Within r2SCAN, a Ga atom (bonded to 5 O; to 4 O without the defect; 3.85 Å from the defect) at an O vacancy holding two H (charge 0; as two H on metals; the missing O was bonded to 2 Ga; nearest metals Ga at 1.7 Å, Ga at 1.9 Å, Ga at 2.6 Å, In at 3.4 Å and In at 3.5 Å) in amorphous In-Ga-O with In:Ga = 1:2 (remark: such values missed their lab check; a learned potential made the glass; includes a lasting rearrangement of the glass) is found to have a gallium-71 quadrupolar coupling C_Q of 16.3 MHz and a quadrupole asymmetry parameter η of 0.86.
Within LAK on r²SCAN geometries, a Ga atom (bonded to 3 O and 1 H; to 4 O without the defect; 1.73 Å from the defect) at an O vacancy holding one H (charge -1; as H on metal; the missing O was bonded to 2 Ga and 1 Zn; nearest metals Ga at 1.8 Å, Ga at 1.9 Å, Ga at 3.1 Å, Ga at 3.1 Å and Zn at 3.3 Å) in amorphous Ga-Zn-O with Ga:Zn = 2:1 (remark: such values missed their lab check; a learned potential made the glass; metals trap two of the electrons) is found to have a gallium-71 quadrupolar coupling C_Q of -23.0 MHz.
Within LAK on r²SCAN geometries, a Ga atom (neighbours O at 1.84, 1.88 and 1.92 Å; H at 1.53 Å; nearest metal In at 3.15 Å; 1.53 Å from the defect) at an O vacancy holding two H (charge 0; as two H on metals; the missing O was bonded to 1 In and 2 Ga; nearest metals Ga at 2.0 Å, Ga at 2.1 Å, In at 2.4 Å, In at 2.9 Å and Ga at 3.6 Å) in amorphous In-Ga-O with In:Ga = 2:1 (remark: such values missed their lab check; a learned potential made the glass) is found to have a gallium-71 quadrupolar coupling C_Q of -28.0 MHz and a quadrupole asymmetry parameter η of 0.58.
A Ga atom (bonded to 5 O; 3.71 Å from the defect) at interstitial H (charge -1; as H on metal; nearest metals Ga at 1.6 Å, Ga at 1.8 Å, Ga at 2.8 Å, Ga at 2.8 Å and Ga at 3.0 Å) in amorphous Ga2O3 was studied in LAK on r²SCAN geometries (remark: such values missed their lab check; a learned potential made the glass; usually not the lowest form at this charge; includes a lasting rearrangement of the glass), where its gallium-71 quadrupolar coupling C_Q equals -18.5 MHz.
Within LAK on r²SCAN geometries, a Ga atom (bonded to 4 O; to 5 O without the defect; 3.81 Å from the defect) at an O vacancy (charge 0; the missing O was bonded to 4 Zn; nearest metals Zn at 1.8 Å, Zn at 1.8 Å, Zn at 1.9 Å, Zn at 3.0 Å and Ga at 3.3 Å) in amorphous Ga-Zn-O with Ga:Zn = 1:1 (remark: such values missed their lab check; a learned potential made the glass) is found to have a gallium-71 quadrupolar coupling C_Q of 17.2 MHz.
A Ga atom (bonded to 5 O; to 4 O without the defect; 3.94 Å from the defect) at interstitial H (charge +1; as a hydroxyl; nearest metals Ga at 2.4 Å, Ga at 2.6 Å, Ga at 2.9 Å, Ga at 2.9 Å and In at 3.1 Å) in amorphous In-Ga oxide (In:Ga = 1:5) was studied in HSE06 on r²SCAN geometries (remark: such values missed their lab check; a learned potential made the glass; includes a lasting rearrangement of the glass; the sign means little, as η is near 1), where its gallium-71 quadrupolar coupling C_Q equals 14.7 MHz.
Within HSE06 on r²SCAN geometries, a Ga atom (bonded to 4 O; 3.83 Å from the defect) at an O vacancy with one H 2.4 Å away (charge -1; as H on metal; the missing O was bonded to 3 Ga; the metals nearest to the vacant site are Ga at 1.5 Å, Ga at 1.7 Å, Ga at 2.1 Å, Ga at 3.1 Å and Zn at 3.4 Å) in amorphous Ga-Zn-O with Ga:Zn = 5:1 (remark: such values missed their lab check; a learned potential made the glass; metals trap two of the electrons) is found to have a gallium-71 quadrupolar coupling C_Q of -17.5 MHz.
A Ga atom (bonded to 5 O; 3.04 Å from the defect) at an O vacancy holding two H (charge 0; as two H on metals; the missing O was bonded to 3 In; nearest metals In at 1.9 Å, In at 2.1 Å, In at 2.3 Å, In at 3.1 Å and Ga at 3.4 Å) in amorphous In-Ga-Zn oxide (In:Ga:Zn = 2:1:1) was studied in LAK on r²SCAN geometries (remark: such values missed their lab check; a learned potential made the glass), where its gallium-71 quadrupolar coupling C_Q equals 16.9 MHz.
A Ga atom (bonded to 5 O at 1.85 to 2.06 Å) in amorphous Ga-Zn-O with Ga:Zn = 1:2 (pristine, quenched model 5) was studied in HSE06 on r²SCAN geometries (remark: such values missed their lab check; a learned potential made the glass), where its gallium-71 quadrupolar coupling C_Q equals 13.0 MHz.
Within LAK on r²SCAN geometries, a Ga atom (bonded to 5 O; 3.62 Å from the defect) at an O vacancy holding one H (charge -1; as H on metal; the missing O was bonded to 1 In, 2 Ga and 1 Zn; nearest metals In at 1.6 Å, Ga at 2.0 Å, Ga at 2.1 Å, Zn at 2.7 Å and Ga at 3.5 Å) in non-crystalline In–Ga–Zn oxide with [In]:[Ga]:[Zn] = 2:3:1 (remark: such values missed their lab check; a learned potential made the glass; it may ionize in a larger cell; metals trap two of the electrons, and in HSE06 such forms are almost never as stable as charge +1) is found to have a gallium-71 quadrupolar coupling C_Q of 9.5 MHz.
A Ga atom (bonded to 5 O; to 6 O without the defect; 2.77 Å from the defect) at interstitial H (charge +1; as a hydroxyl; nearest metals Ga at 2.4 Å, Ga at 2.8 Å, Ga at 2.8 Å, Zn at 2.8 Å and Ga at 2.9 Å) in amorphous In-Ga-Zn oxide (In:Ga:Zn = 1:2:1) was studied in LAK on r²SCAN geometries (remark: such values missed their lab check; a learned potential made the glass; includes a lasting rearrangement of the glass), where its gallium-71 quadrupolar coupling C_Q equals 15.7 MHz.
Within LAK on r²SCAN geometries, a Ga atom (bonded to 4 O; 3.26 Å from the defect) at interstitial H (charge -1; as H on metal; nearest metals Ga at 1.7 Å, Zn at 1.7 Å, Zn at 2.7 Å, Ga at 3.3 Å and Ga at 3.3 Å) in amorphous InGaZnO4 (remark: such values missed their lab check; a learned potential made the glass; usually not the lowest form at this charge; includes a lasting rearrangement of the glass) is found to have a gallium-71 quadrupolar coupling C_Q of 10.1 MHz.
A Ga atom (bonded to 4 O; 2.40 Å from the defect) at interstitial H (charge -1; as a hydroxyl; nearest metals Ga at 2.4 Å, In at 2.5 Å, In at 2.6 Å, Ga at 2.6 Å and Ga at 2.8 Å) in amorphous In-Ga-O with In:Ga = 1:1 was studied in r2SCAN (remark: such values missed their lab check; a learned potential made the glass; it may ionize in a larger cell; metals trap two of the electrons, and in HSE06 such forms are almost never as stable as charge +1; includes a lasting rearrangement of the glass), where its gallium-71 quadrupolar coupling C_Q equals -9.2 MHz and its quadrupole asymmetry parameter η equals 0.47.
A Ga atom (bonded to 5 O; to 6 O without the defect; 2.27 Å from the defect) at an O vacancy (charge +2; the missing O was bonded to 2 In and 1 Ga; nearest metals In at 2.3 Å, Ga at 2.3 Å, In at 2.4 Å, Ga at 3.2 Å and In at 3.4 Å) in amorphous In-Ga-O with In:Ga = 3:1 was studied in r2SCAN (remark: such values missed their lab check; a learned potential made the glass; includes a lasting rearrangement of the glass), where its gallium-71 quadrupolar coupling C_Q equals -22.9 MHz and its quadrupole asymmetry parameter η equals 0.63.
Within HSE06 on r²SCAN geometries, a Ga atom (bonded to 4 O; 3.53 Å from the defect) at interstitial H (charge +1; as a hydroxyl; nearest metals Ga at 2.4 Å, In at 2.8 Å, Ga at 2.8 Å, Ga at 3.0 Å and In at 3.1 Å) in non-crystalline In–Ga–Zn oxide with [In]:[Ga]:[Zn] = 1:4:1 (remark: such values missed their lab check; a learned potential made the glass) is found to have a gallium-71 quadrupolar coupling C_Q of 16.3 MHz.
Within HSE06 on r²SCAN geometries, a Ga atom (bonded to 5 O at 1.86 to 1.98 Å) in amorphous In-Ga-Zn oxide (In:Ga:Zn = 3:2:1) (defect-free, quenched sample 7) (remark: such values missed their lab check; a learned potential made the glass; the sign means little, as η is near 1) is found to have a gallium-71 quadrupolar coupling C_Q of 8.8 MHz.